Calculated properties

r²SCAN gives BaIrN [P42/mmc] an Ir quadrupolar coupling magnitude of 1106 MHz and a highest Ir NQR frequency of 554 MHz. r2SCAN with HSE06 band edges predicts that niobium on the titanium site in O4TiZn2 [P4_322] (optimal growth conditions for forming the defect) (remark: further charges may be stable) has a formation energy with the Fermi level at midgap of -0.79 eV. r²SCAN predicts that La3Ga5O12 [Ia-3d] (at 300 K) has a median phonon mean free path for heat conduction of 210 nm, a median velocity of the phonons responsible for heat conduction of 3.3 km/s and a median heat-carrier lifetime of 41 ps. r²SCAN predicts that BaPdPt2Si2 [P-3m1] has an EFG Vzz (Pt) of 6.28 ×10²¹ V/m² and a Pt quadrupolar asymmetry parameter ηQ of 0.00.